## lautite (CuAsS) in No. 62, (100) facet, film thickness 16.9 Å
r²SCAN+SOC results
ionization energy: 4.38 eV

## Zr-Mo-Rh compound Zr₂MoRh₃ in No. 166, Ta(Zr), -1.5% biaxial strain in the (0001) plane (cubic {111}), 1 in 8 substituted
PBE results
lattice parameter a: 5.265 angstrom
lattice parameter c: 12.51 angstrom
mean dopant-site bond length (CN = 16): 3.071 angstrom
relative change in mean atomic volume: -0.360 %

## Ba₃ZrHf₂O₉ (barium zirconium hafnium oxide) in No. 123, Nb(Hf), 1 in every 4 substituted
PBEsol results
remark: doubtful: the moment doesn't fit the electron count, so bands are partly filled on this k-mesh
total spin moment ms of the cell: 0.507 μB
maximum site-projected spin moment: 0.157 μB

## Zn2SeTe in Cm, neutral O interstitial, under -1.5% of biaxial strain in the (11-20) plane, 32-atom cell
PBEsol results
computed widest band gap in the vicinity of the Fermi level: 0.612 eV
computed energy separation between the highest filled and lowest empty states: 0.612 eV
observed: undoped ZnSe0.5Te0.5 (alloy, F-43m): band gap = 2.12 eV